First-principles data

According to hybrid DFT (HSE06), the (010) surface of Y5HfN6 (No. 12) (thickness t = 5.1 Å) has a work function of 2.19 eV. At the DFT-PBEsol level, HgZnTe2 (I-42d) shows a C44 of 25.51 GPa, a polycrystalline Poisson's ratio ν (Hill average) of 0.322, a longitudinal sound velocity vl (polycrystalline) of 3.190 km s⁻¹, an aggregate shear-wave velocity VS of 1.633 km s⁻¹ and a θD^el of 173.4 K. At the DFT-PBEsol level, ScNbO4 (C2/c) shows a lowest ω_opt(Γ) (< 0 if imaginary) of 110.0 cm^-1. According to DFT (r2SCAN), the (001) surface of VNbO4 (C2/m) (6.2 Å film) has a maximum local spin moment of 1.553 μB. At the DFT-PBEsol level, P substituting for O (site 2 of 2) in BeH2O2 (P212121) (1 in 16) shows a substitution energy of 6.90 eV. At the HLE17 level, a sheet of Si2Te (Cmcm) (2 layers) shows an ionisation energy of 5.27 eV. According to DFT-PBEsol, Cu on the Sn site in alpha-PbO2-type tin dioxide (No. 60) (substitution level 1/16) has a computed electronic gap between occupied and empty levels of 0.027 eV. At the PET-MAD-S 1.6 (machine-learned potential) level, Ta on the Zr site in ZrIr2 (No. 141) (substitution level 1/8) shows a substitution energy of 0.44 eV. According to DFT (r2SCAN), Ca on the Sc site in Sc2CdSe4 (No. 141) (substitution level 1/8) has a substitution energy of 1.43 eV. At the DFT-PBEsol level, the (110) surface of SrLa4Ag5 (No. 123) (thickness t = 8.0 Å) shows a density of states within about 0.2 eV of the Fermi energy of 1.133 states/eV per atom. At the rVV10 level, vanadium diselenide (VSe2) (No. 194) shows a density of states within about 0.4 eV of the Fermi energy of 0.568 states/eV per atom, a spin polarization around the Fermi energy of -2.61 % and a maximum local spin moment of 0.906 μB. According to MACE-MPA-0 (machine-learned potential), As substituting for Cu in Cu2CdSiS4 (Pmn21) (1 in 8) has a substitution energy of 2.43 eV. According to DFT (LDA), a (001) film of TiPt4 (thickness: approx. 14 Å, indexing: ordered cell, substitution: Au for outermost Pt) has a density of states within about 0.2 eV of the Fermi energy of 0.795 states/eV per atom. At the DFT (r2SCAN) level, Cu3NiAl6 (No. 38) shows a theoretical density of 5.075 g/cc, a nearest-neighbor distance averaged over all atoms of 2.560 Å, a length of lattice vector a of 3.886 Å, a cell length b of 3.888 Å, a cell parameter along the c axis of 17.81 Å and an average bond length from Ni to its 8 closest atoms of 2.540 Å. According to DFT (r2SCAN), TlIn2WO3F3 (R3) has an optical absorption threshold at 10 per micron of 2.818 eV, an optical reflectivity at a wavelength of 589 nm of 19.22 %, a n(589 nm) of 2.561, an extinction coefficient κ (λ = 589 nm) of 0.000, a n(193 nm) of 1.901 and an extinction coefficient κ (λ = 193 nm) of 0.951. At the DFT (r2SCAN) level, Hf3Zr2TaN6 (No. 156) shows a density of states within about 0.4 eV of the Fermi energy of 0.270 states/eV per atom.